Calculated properties

With rev-vdW-DF2, we obtain for scission of surface-bound Mo(CH$_{2}$CHCH$_{2}$)$_{4}$ into surface-bound Mo(CH$_{2}$CHCH$_{2}$)$_{3}$ and CH$_{2}$CHCH$_{2}$ on Mo(110) predosed with O to 11.4 atoms/nm² (1.75 nm² cell) (remark: this method missed its lab check on clean surfaces' barriers; the layer has a lower arrangement that the search missed) an activation barrier relative to the adsorbed reactant of 1.67 eV and an E$_{TS}$ − E(gas-phase reactant) of 0.62 eV.

With r2SCAN+rVV10//rev-vdW-DF2, we obtain for the reaction Si3H8* → SiH3SiHSiH3* + H* on Ni-terminated δ-Ni2Si(100) (axes b < a < c) precovered with 5.7 CO per nm² (1.05 nm² cell) (remark: the same calculation in rev-vdW-DF2 missed its lab check on clean surfaces' barriers; the layer rearranges into a higher form than its reference, and a lower one may exist; it may split as it lands) an activation barrier relative to the adsorbed reactant of 0.47 eV.

Calculations on the reaction SiH2I2* → SiH2I* + I* on Si-terminated tetragonal MoSi2(112) precovered with 8.1 Cl per nm² (1.24 nm² cell) with optB88-vdW//rev-vdW-DF2 (remark: the same calculation in rev-vdW-DF2 missed its lab check on clean surfaces' barriers; the surface itself rearranges; the layer has a lower arrangement that the search missed; the layer rearranges into a higher form than its reference, and a lower one may exist; may include a further rebuilding of the surface; the barrier may be too low, as DFT didn't follow the whole path) yield an activation barrier relative to the adsorbed reactant of 2.29 eV.

Calculations on CH$_{3}$C(CH)O* → CH$_{2}$C(CH)O* + H* on Al/Cu-terminated η2-CuAl(001) (axes b < c < a) with RPBE//rev-vdW-DF2 yield an activation barrier relative to the adsorbed reactant of 1.59 eV.

Calculations on the reaction Si2H6* → 2 SiH3* on Si-terminated C54-TiSi2(111) precovered with 3.9 (Cp) per nm² (1.82 nm² cell) with RPBE//rev-vdW-DF2 (remark: the layer has a lower arrangement that the search missed; the reactant is unbound in this method, so this means little) yield an activation barrier relative to the adsorbed reactant of 1.79 eV.

With RPBE//rev-vdW-DF2, we obtain for the elementary step CH$_{3}$CH$_{2}$I* → CH$_{2}$CH$_{2}$I* + H* on I-covered Ru(0001) with 4.9 preadsorbed I atoms per nm² (1.02 nm² cell) (remark: the reactant is unbound in this method, so this means little) an activation barrier relative to the adsorbed reactant of 1.64 eV.

Calculations on CH$_{3}$CH(CH$_{3}$)NC(CH$_{3}$)NC(CH$_{3}$)CH$_{3}$* dissociating to CH$_{3}$CH(CH$_{3}$)NC(CH$_{3}$)N* + CH$_{3}$CCH$_{3}$* on Al/Cu-terminated θ-CuAl$_{2}$ (101) with r2SCAN+rVV10//rev-vdW-DF2 (remark: the same calculation in rev-vdW-DF2 missed its lab check) yield an activation barrier relative to the adsorbed reactant of 0.88 eV and an E$_{TS}$ − E(gas-phase reactant) of -1.69 eV.

With optB88-vdW//rev-vdW-DF2, we obtain for I elimination, SiIN(C(CH$_{3}$)(NCH$_{3}$))(CH$_{3}$)* → SiN(C(CH$_{3}$)(NCH$_{3}$))(CH$_{3}$)* + I*, on Ni/Si-terminated NiSi(010) (b < a < c axis convention) (remark: the same calculation in rev-vdW-DF2 missed its lab check) an activation barrier relative to the adsorbed reactant of 0.10 eV.

Calculations on bond scission in Ru(CO)$_{4}$* to give Ru(CO)$_{3}$* and CO* on Al-terminated RuAl(100) with a pre-existing H adlayer of 13.0 atoms per nm² (1.07 nm² cell) with RPBE//rev-vdW-DF2 (remark: the layer rearranges into a higher form than its reference, and a lower one may exist; it may split as it lands; the saddle has no imaginary mode on a rigid slab) yield an activation barrier relative to the adsorbed reactant of 0.07 eV.

Calculations on the reaction Ir(MeCp)(cod)* → Ir(cod)* + (MeCp)* on Ir(111) precovered with 5.6 NH per nm² (1.61 nm² cell, cod: 1,5-cyclooctadiene) with RPBE//rev-vdW-DF2 (remark: the layer has a lower arrangement that the search missed; the search may have missed a lower arrangement of the layer; DFT didn't follow the whole path; the reactant is unbound in this method, so this means little) yield an activation barrier relative to the adsorbed reactant of 2.69 eV.

Calculations on the reaction CH3* → CH2* + H* on Si-terminated TaSi2(10-12) precovered with 7.9 CH3 per nm² (1.53 nm² cell) with rev-vdW-DF2 (remark: this method missed its lab check on clean surfaces' barriers; the surface itself rearranges; the layer rearranges into a higher form than its reference, and a lower one may exist; the layer has a lower arrangement that the search missed) yield an activation barrier relative to the adsorbed reactant of 0.56 eV.

With r2SCAN+rVV10//rev-vdW-DF2, we obtain for the reaction Ni(Me-amd)2* → Ni(Me-amd)* + Me-amd* on Al/Ni-terminated NiAl(110) precovered with 1.8 CH3CH(CH2)CH3 per nm² (1.64 nm² cell, Me-amd: N,N'-dimethylacetamidinate) (remark: the same calculation in rev-vdW-DF2 missed its lab check on clean surfaces' barriers) an activation barrier relative to the adsorbed reactant of 0.72 eV and an E$_{TS}$ − E(gas-phase reactant) of -2.43 eV.

With r2SCAN+rVV10//rev-vdW-DF2, we obtain for SiH$_{3}$CH$_{3}$* dissociation to SiH$_{2}$CH$_{3}$* + H* over Si-precovered, Si-terminated CoSi$_{2}$(111) (16.1 adatoms/nm²) (1.12 nm² cell) (remark: the same calculation in rev-vdW-DF2 missed its lab check on clean surfaces' barriers) an activation barrier relative to the adsorbed reactant of 0.52 eV, an E$_{a}$ of the reverse step, with the products adsorbed apart as the reference of 1.67 eV and an E$_{TS}$ − E(gas-phase reactant) of 0.26 eV.

Calculations on the elementary step C$_{2}$H$_{2}$* + * → CHC* + H* on Rh(100) with RPBE//rev-vdW-DF2 yield an activation barrier relative to the adsorbed reactant of 0.84 eV and an E$_{TS}$ − E(gas-phase reactant) of -1.72 eV.

Calculations on the reaction Hf(MeCp)2(NH)* → Hf(MeCp)2N* + H* on Hf/N-terminated HfN(100) with RPBE//rev-vdW-DF2 (remark: an adsorbate's ring lies on the surface, and has nearly left its metal) yield an activation barrier relative to the adsorbed reactant of 1.81 eV.

Calculations on the reaction Al(CH3)(Cp)* → Al(Cp)* + CH3* on Al-terminated D023-ZrAl3(110) with RPBE//rev-vdW-DF2 yield an activation barrier relative to the adsorbed reactant of 0.06 eV.